Computed values

SnZrHf₂O₈ (Cm)
functional: optB88-vdW
mixing energy relative to HfZrO₄ and HfSnO₄ in the C2/m structure: 3.192 meV atom⁻¹